Simulation summary

## Ru4Pt3 (space group I4/mmm)
DFT-r2SCAN results
D(E) averaged from about 0.2 eV below to about 0.2 eV above E_F: 0.819 states/eV per atom

## CoFeAl (space group I4mm)
DFT-r2SCAN results
D(E) averaged from about 0.2 eV below to about 0.2 eV above E_F: 0.509 states/eV per atom
average v_F: 4.220 10⁵ m/s
spin polarization near E_F: -35.77 %
maximum site-projected spin moment: 2.569 μ_B

## K2NbRuO6 (space group Fm-3m)
DFT (LDA) results
D(E) averaged from about 0.2 eV below to about 0.2 eV above E_F: 0.526 states/eV per atom

## YSc2AlC (space group P4/mmm)
WC results
D(E) averaged from about 0.2 eV below to about 0.2 eV above E_F: 0.293 states/eV per atom

## 2H-TaSe2 (space group P63/mmc), -1.2% uniaxial strain along [1-100]
MS-PBEl results
D(E) averaged from about 0.2 eV below to about 0.2 eV above E_F: 0.778 states/eV per atom

## NiCu6Al (space group P4/mmm)
DFT-r2SCAN results
D(E) averaged from about 0.2 eV below to about 0.2 eV above E_F: 0.404 states/eV per atom
arithmetic mean of the Voigt and Reuss shear moduli: 62.24 GPa
isotropic Young's modulus in the Voigt–Reuss–Hill (VRH) scheme: 165.9 GPa
elastic stiffness constant C11: 206.0 GPa
elastic stiffness constant C12: 144.2 GPa
elastic stiffness constant C13: 144.6 GPa

## In6Ga2N (space group Fm-3m), keeping the Sc6Ga2N lattice
DFT-PBEsol results
remark: doubtful
D(E) averaged from about 0.2 eV below to about 0.2 eV above E_F: 0.296 states/eV per atom

## Fe3Pd3Co2 (space group Pmmm)
BEEF-vdW results
D(E) averaged from about 0.2 eV below to about 0.2 eV above E_F: 0.821 states/eV per atom
spin polarization near E_F: -68.08 %
maximum site-projected spin moment: 2.990 μ_B

## MoCr3Al2C2 (space group P3m1), +1% biaxial strain in the (10-10) plane
DFT-r2SCAN results
D(E) averaged from about 0.2 eV below to about 0.2 eV above E_F: 0.702 states/eV per atom
strain energy: 3.155 meV per atom
average in-plane stress (tensile positive): 4.269 GPa

## Fe3Al (triiron aluminide) (space group Fm-3m), under uniaxial strain of -2.4% in the [111] direction
HISS results
remark: doubtful: the cells may be in different spin or electronic states, so their differences needn't come from the stated change
D(E) averaged from about 0.2 eV below to about 0.2 eV above E_F: 0.290 states/eV per atom
spin polarization near E_F: -22.31 %
maximum site-projected spin moment: 3.059 μ_B
strain energy: -69.83 meV per atom
uniaxial stress σ (positive in tension): -2.089 GPa
observed: unstrained Fe3Al (D03, Fm-3m): ordered moment = 2.14 μB (for Fe, the other Fe site, not Fe1)

## CoPt3 (space group P4/nmm)
DFT-r2SCAN results
D(E) averaged from about 0.2 eV below to about 0.2 eV above E_F: 1.176 states/eV per atom
spin polarization near E_F: -35.34 %
maximum site-projected spin moment: 2.137 μ_B
observed: CoPt3 (L1_2 ordered, Pm-3m): ordered moment = 1.64 μB (for Co, bulk, chemically ordered, polarized neutron scattering)

## HfFePd6 (space group P4/mmm), (001) biaxial strain, ε_∥ = -2.4%, ε_⊥ = 0
DFT (LDA) results
D(E) averaged from about 0.2 eV below to about 0.2 eV above E_F: 0.546 states/eV per atom
spin polarization near E_F: -26.14 %
maximum site-projected spin moment: 3.264 μ_B
E_MAE (easy axis > 0): 0.012 meV per atom
MAE per unit volume (positive for easy-axis anisotropy): 0.145 MJ/m³
orbital magnetic moment μ_L of the most magnetic species: 0.082 μ_B